V₂W₃CN₄ [P3m1, trigonal], neutral nitrogen vacancy (site 3 of 4), 40-atom cell, from the pure elements; PET-OMat-S (machine-learned potential); energy of formation: 0.7 eV
Al₈As₇Sb [Cm, monoclinic], neutral interstitial aluminum, 48-atom cell, from the pure elements; AM05 (remark: doubtful: it includes the strain energy of another functional's geometry); energy of formation: 2.7 eV
Rb2Te5 [C2/m], neutral Te vacancy (3-fold site), 28-atom cell, Rb-rich; DFT (PBEsol); energy of formation: -0.2 eV
Ag7Al [P4/mmm], neutral Al vacancy, 32-atom cell, Ag-rich; DFT (PBEsol) (remark: doubtful); energy of formation: 0.7 eV
BaTeI [C2/m, monoclinic], neutral iodine vacancy, 30-atom cell, from the pure elements; optB88-vdW (remark: doubtful: it includes the strain energy of another functional's geometry); energy of formation: 3.2 eV
Zn₇S₅Te₂ [Cm, monoclinic], neutral antisite zinc on the tellurium sublattice (site 1 of 2), 28-atom cell, from the pure elements; DFT-LDA (remark: doubtful: it includes the strain energy of another functional's geometry); energy of formation: 3.6 eV
AsP₅, neutral antisite phosphorus on the arsenic sublattice in a sheet, 30-atom cell, As-rich; BEEF-vdW; energy of formation: -0.3 eV
Sn5Ge2Si3 [Imm2], neutral Sn-on-Ge antisite (site 2 of 2), 30-atom cell, from the pure elements; HSE06 hybrid DFT (remark: doubtful: it includes the strain energy of another functional's geometry); energy of formation: 0.0 eV
Cd₅Zn₂S₆Se [R3m, rhombohedral], neutral sulfur vacancy (site 3 of 6), 42-atom cell, from the pure elements; optB88-vdW (remark: doubtful: it includes the strain energy of another functional's geometry); energy of formation: 2.5 eV
Ca₄RhAu₃ [R3̄m, rhombohedral], neutral gold vacancy (8-fold site), 32-atom cell, from the pure elements; PET-MAD-S 1.6 (machine-learned potential); energy of formation: 1.5 eV
Sc₂S [P6₃mc, hexagonal], neutral scandium vacancy (site 2 of 2), 24-atom cell, Sc-rich; r2SCAN meta-GGA; energy of formation: 2.2 eV
Cr₅MnSi₂ [P4̄m2, tetragonal], neutral antisite chromium on the silicon sublattice, 32-atom cell, from the pure elements; WC (remark: doubtful: it includes the strain energy of another functional's geometry); energy of formation: 2.1 eV
Hf₂Co₆B [P4/mmm, tetragonal], neutral antisite cobalt on the hafnium sublattice, 36-atom cell, from the pure elements; HSE06 hybrid DFT (remark: doubtful: it includes the strain energy of another functional's geometry); energy of formation: -0.5 eV
TiCo2NiSi2 [Pmn21], neutral Ni-on-Ti antisite, 24-atom cell, from the pure elements; MACE-MPA-0 (machine-learned potential); energy of formation: 1.4 eV
Rh₂Cd₅ [Pbam, orthorhombic], neutral argon in an interstitial position, 28-atom cell, Rh-rich; HSE06 hybrid DFT (remark: doubtful: it includes the strain energy of another functional's geometry); energy of formation: 4.4 eV
TaSn₂S₂Se₄ [P3m1, trigonal], neutral selenium vacancy (site 3 of 4), 36-atom cell, from the pure elements; r²SCAN+D3(BJ); energy of formation: 1.6 eV
Sr₅Sn₃ [Fmmm, orthorhombic], neutral hydrogen in an interstitial position, 32-atom cell, Sn-rich; r2SCAN meta-GGA; energy of formation: -0.8 eV
Ti₄IrRh [P4/mmm, tetragonal], neutral antisite rhodium on the iridium sublattice, 24-atom cell, from the pure elements; PET-OMat-S (machine-learned potential); energy of formation: 0.3 eV
RuCuAl4 [I4/mmm], neutral Al-on-Ru antisite, 24-atom cell, from the pure elements; DFT (PBEsol); energy of formation: 2.6 eV
Ti3Ta2Nb2N7 [Cm], neutral Ta vacancy (site 1 of 2), 42-atom cell, from the pure elements; mBEEF (remark: doubtful: it includes the strain energy of another functional's geometry); energy of formation: 2.2 eV
Ti₁₀Al₃Sb₃ [P6̄2m, hexagonal], neutral argon in an interstitial position, 32-atom cell, from the pure elements; DFT (PBEsol); energy of formation: 3.8 eV
cubic Laves phase Mg₂Th, neutral antisite thorium on the magnesium sublattice, 24-atom cell, Mg-rich; PET-OMat-S (machine-learned potential); energy of formation: 0.7 eV
Fe₂Co₂PtNi₃ [Pmm2, orthorhombic], neutral iron vacancy (next to 6 Co and 6 Ni), 32-atom cell, from the pure elements; r2SCAN meta-GGA; energy of formation: 2.3 eV
Hf₂ZrTiS₈ [P3m1, trigonal], neutral sulfur vacancy (site 8 of 8), 36-atom cell, from the pure elements; SevenNet-l3i5+D3(BJ) (machine-learned potential); energy of formation: 3.5 eV